Simulation summary

* C₁₂As₄N₁₂BrF₃₁ in P1: HSE06+D3 volume 13.9 A^3/atom